First-principles data

Sr5SeS3Te [#8]; r2SCAN; one-third of the trace of the high-frequency dielectric tensor: 4.595; orientationally averaged refractive index in the long-wavelength limit: 2.143
Zn4InGaO7 [#194], +2.4% biaxial strain in the (0001) plane, other dimensions held; PBEsol (remark: doubtful); one-third of the trace of the high-frequency dielectric tensor: 4.984; orientationally averaged refractive index in the long-wavelength limit: 2.232
Ba2AgAuO4 [C2/m]; PBEsol (remark: doubtful); one-third of the trace of the high-frequency dielectric tensor: 7.670; orientationally averaged refractive index in the long-wavelength limit: 2.769
SrPb5Te6 [C2/m], at 4.5 GPa; r2SCAN (remark: doubtful); one-third of the trace of the high-frequency dielectric tensor: 18.50; orientationally averaged refractive index in the long-wavelength limit: 4.301